First-principles data

rock-salt ZnO (Fm-3m) / r2SCAN / density: 6.96 g/cm³ / cohesive energy: 3.69 eV/atom [experimental value: density 6.91 g/cm³ (rock salt); ZnO (P63mc): cohesive energy 173.8 kcal/mol]
Cu3ScO6 (#65) / PBEsol+DMFT at 600 K, paramagnetic / mass enhancement by DMFT: 1.60 / electronic heat capacity coefficient γ by DMFT, per formula unit: 29.7 mJ/(mol K²) / largest instantaneous local moment along one axis by DMFT: 1.02 μB / paramagnet's largest lasting local moment along one axis by DMFT: 0.40 μB / gap of the paramagnet by DMFT: 0.0 eV
Ba2Ir2S5 (#166) / r2SCAN / density: 6.92 g/cm³ / energy above competing phases: 364 meV/atom / cohesive energy: 4.68 eV/atom / states at Fermi level: 0.28 per eV per atom
Nb4Fe5Sb4 (P-43m) / r2SCAN / magnetic moment: 0.16 μB/atom